Compound & Space group & Case & Method & Remark & Result \\
\hline
Pb$_2$Sn$_2$S$_3$Te & P-1, #2 & (1 0 0) surface, film 20.7 angstroms in thickness & hybrid DFT (HSE06) & doubtful: the cells may differ in a second way, such as a distortion that only some of them made, so their differences needn't come from the stated change & calculated minimum direct energy gap 0.562 eV \\
BiAlTe3 & P21/m & (010) surface, 12.4 Å film & DFT-PBEsol & - & conduction band minimum below the vacuum level 4.2 eV \\
SrB2C2 & I4/mcm & (100) surface, 10.8 Å film & hybrid DFT (HSE06) & - & γ$_{surf}$ 2.0 J m-2 \\
Cr2InS4 & I41/amd & V substituting for Cr, 1 in 8 & DFT (r2SCAN) & - & N(E) within ~0.4 eV of E$_F$ 0.322 states/eV per atom; spin polarization P close to the Fermi level 73.20 %; total magnetic moment per cell 26.14 μ_B; highest spin magnetic moment among all atomic sites 3.223 μ_B \\
Ba$_3$Ag$_2$ & R-3, #148 & lanthanum-for-barium substitution (La$_\text{Ba}$) (14-fold site), 1 in every 18 substituted & hybrid DFT (HSE06) & - & N(E) within ~0.4 eV of E$_F$ 0.845 states/eV per atom \\
BaLaTe$_2$ & R-3m, #166 & phosphorus-for-tellurium substitution (P$_\text{Te}$), 1 in every 14 substituted & DFT (r2SCAN) & - & N(E) within ~0.4 eV of E$_F$ 0.463 states/eV per atom \\
Sr$_2$Pt$_2$SiGe$_5$ & Amm2, #38 & - & MACE-MPA-0 (machine-learned potential) & - & average volume per atom 21 Å³/atom \\
CuZn$_2$Al & I4/mmm, #139 & (1 0 0) surface, film 3.8 angstroms in thickness & DFT (r2SCAN) & - & workfunction 4.2 eV \\
Sc$_2$ZrGaN & P4/mmm, #123 & neutral scandium self-interstitial (Sc$_\text{i}$), simulation box of 40 atoms & OFR2 & - & N(E) within ~0.4 eV of E$_F$ 0.586 states/eV per atom \\
Na$_2$AgPbCl$_6$ & R3, #146 & sulfur-for-chlorine substitution (S$_\text{Cl}$) (site 2 of 2), 1 in every 24 substituted & hybrid DFT (HSE06) & doubtful: it includes the strain energy of another functional's geometry & energy of substitution 2.0 eV \\
zinc blende GaN & - & neutral nitrogen self-interstitial (N$_\text{i}$), simulation box of 32 atoms & r2SCAN+D4 & - & total magnetic moment per cell 1 μ_B; highest spin magnetic moment among all atomic sites 0.456 μ_B \\
MoNiB$_2$ & Pnma, #62 & neutral nickel on the molybdenum site (Ni$_\text{Mo}$), simulation box of 32 atoms & DFT-PBEsol & - & N(E) within ~0.4 eV of E$_F$ 0.368 states/eV per atom \\
NiAl$_5$ & I4/mcm, #140 & silicon-for-aluminum substitution (Si$_\text{Al}$) (10-fold site), 1 in every 40 substituted & MS1 & - & N(E) within ~0.4 eV of E$_F$ 0.274 states/eV per atom \\
MoNi3 & P63/mmc & (10-10) surface, 8.7 Å film & DFT (r2SCAN) & - & γ$_{surf}$ 2.5 J m-2 \\
CrPd$_2$Au & P4/mmm, #123 & platinum-for-gold substitution (Pt$_\text{Au}$), 1 in every 8 substituted & DFT-PBEsol & - & energy of substitution -0.3 eV \\
Ba3IrO7 & P4/mbm & (100) surface, 7.8 Å film & DFT (r2SCAN) & - & N(E) within ~0.2 eV of E$_F$ 0.412 states/eV per atom; spin polarization P close to the Fermi level 97.47 % \\
Pt$_2$Sn$_3$ & P6$_3$/mmc, #194 & - & r2SCAN+rVV10 & - & N(E) within ~0.4 eV of E$_F$ 0.307 states/eV per atom \\
FrCdP & P4/nmm, #129 & (1 0 0) surface, film 9.0 angstroms in thickness & hybrid DFT (HSE06) & - & calculated minimum direct energy gap 0.823 eV \\
PtNi$_4$Cu$_4$ & I4/mmm, #139 & - & DFT-PBEsol & - & N(E) within ~0.2 eV of E$_F$ 1.106 states/eV per atom; G$_{VRH}$ 77.89 GPa; Young's modulus (Voigt–Reuss–Hill average) 207.9 GPa; C$_{11}$ 335.8 GPa; C$_{12}$ 110.5 GPa; C$_{13}$ 181.3 GPa \\
MgHg$_3$ZnTe$_5$ & Cm, #8 & neutral mercury monovacancy (V$_\text{Hg}$) (site 1 of 3), 30-atom supercell, referenced to the pure elements & vdW-DF3-opt2 & doubtful: it includes the strain energy of another functional's geometry & ΔE$_f$ 1.1 eV \\
ZrRhAg$_2$ & I4/mmm, #139 & - & SG4 & without LO-TO splitting & highest Γ-point phonon frequency 203 cm-1 \\
Na$_2$TlSbI$_6$ & R3, #146 & lead-for-sodium substitution (Pb$_\text{Na}$) (site 1 of 2), 1 in every 8 substituted & DFT (r2SCAN) & - & total magnetic moment per cell 1 μ_B; highest spin magnetic moment among all atomic sites 0.154 μ_B \\
Cs$_2$LiIrBr$_6$ & P-3m1, #164 & (11-20) surface, film 7.4 angstroms in thickness & HISS & - & calculated E$_{gap}$ 4.1 eV \\
Ta$_3$Mo & Pmma, #51 & - & SCAN+rVV10 & - & N(E) within ~0.4 eV of E$_F$ 0.938 states/eV per atom \\